{"compound": "Sn2PtS4Se2", "system": "neutral Sn vacancy (next to 3 S and 3 Se) in a sheet, 27-atom cell", "method": "DFT (r2SCAN)", "remark": "doubtful", "E_vac − E_CBM [eV]": 5.43}
{"compound": "Pb2CdSnTe4", "space_group": "R3m", "system": "(11-20) surface, 11.2 Å film", "method": "hybrid DFT (HSE06)", "E_vac − E_CBM [eV]": 3.91}
{"compound": "monoclinic IrSiTe(010) surface", "space_group": "#14", "system": "slab thickness = 9.4 Å", "method": "DFT-PBEsol", "E_vac − E_CBM [eV]": 4.86}
{"compound": "rhombohedral CuGePS(11-20) surface", "space_group": "#160", "system": "slab thickness = 3.7 Å", "method": "HISS", "E_vac − E_CBM [eV]": 3.95}
{"compound": "rhombohedral PtSn2S6", "space_group": "#148", "system": "freestanding sheet, 2 ML", "method": "sX-LDA", "E_vac − E_CBM [eV]": 4.88}
{"compound": "orthorhombic VLiRb2S4(010) surface", "space_group": "#70", "system": "slab thickness = 6.5 Å", "method": "DFT (r2SCAN)", "E_vac − E_CBM [eV]": 3.26}
{"compound": "monoclinic PtLa6Se5(010) surface", "space_group": "#12", "system": "slab thickness = 6.4 Å", "method": "hybrid DFT (HSE06)", "remark": "doubtful: this k-mesh is coarse for a metal", "E_vac − E_CBM [eV]": 2.47}
{"compound": "monoclinic GaCuBeSe3(010) surface", "space_group": "#8", "system": "slab thickness = 3.8 Å", "method": "DFT (r2SCAN)", "E_vac − E_CBM [eV]": 3.53}
{"compound": "Mg3Bi2", "system": "(0001) film, about 14 Å thick, with Sb for the outermost Bi", "method": "DFT-PBEsol", "E_vac − E_CBM [eV]": 4.91}
{"compound": "monoclinic BiInS", "space_group": "#12", "system": "freestanding sheet, 3 ML", "method": "r²SCAN+D3(BJ)", "E_vac − E_CBM [eV]": 3.86}
{"compound": "tetragonal SrRbSb(100) surface", "space_group": "#129", "system": "slab thickness = 5.6 Å", "method": "DFT (r2SCAN)", "E_vac − E_CBM [eV]": 1.45}
{"compound": "Hf2S3Se", "system": "Te substituting for Se in a sheet, 1 in 6", "method": "hybrid DFT (HSE06)", "E_vac − E_CBM [eV]": 5.00}